First-principles data

At the r²SCAN+rVV10 level, a film of SnO (001) on Mg3P2 (100) shows a work of interfacial separation of 0.30 J m-2, a shortest interatomic distance across the interface of 2.85 Å and an interface dipole (ID) of 0.34 eV.

According to r²SCAN+rVV10 with HSE06 band edges, ZnSiN2 (010) covered by MnS (100) has a valence band lineup (MnS measured from ZnSiN2) of 1.13 eV and a conduction band lineup (MnS measured from ZnSiN2) of -0.93 eV.

According to r²SCAN with HSE06 band edges, HfO2 with a Cd3Pd metal gate (remark: a learned potential made the glass; doubtful) has a p-type Schottky barrier height of 4.01 eV.

According to r²SCAN+rVV10 with HSE06 band edges, CuBr (110) covered by InGaP2 (100) [zincblende (110)] (remark: not checked against measurements) has a valence band lineup (InGaP2 measured from CuBr) of 0.26 eV and a conduction band lineup (InGaP2 measured from CuBr) of -0.15 eV.